| crystal | symmetry | case | functional | remark | principal value of A(⁶⁹Ga) closest to zero [MHz] | ⁶⁹Ga principal hyperfine coupling constant (second largest in magnitude) [MHz] | ⁶⁹Ga A-tensor eigenvalue of largest magnitude [MHz] |
|---|---|---|---|---|---|---|---|
| β-Ga2O3 | C2/m | Co on Ga's site, charge -1, spin 3/2, on the Ga site with 6 O at a mean 2.00 Å, about Cs symmetry, nucleus: Ga with 6 O at 1.89 to 2.12 Å, 3.02 Å from the atom with the most spin, mean of 2 alike | DFT-HSE06 | the isotropic part lacks core polarization | -3.87 | -5.47 | -5.75 |
| wurtzite GaN | P63mc | Si on Ga's site next to a vacancy of Ga, charge -1, spin 1/2, about C1 symmetry, nucleus: Ga with 4 N at 1.92 to 1.95 Å, 1.93 Å from the atom with the most spin | DFT-HSE06 | the isotropic part lacks core polarization | -89.8 | -98.1 | -102 |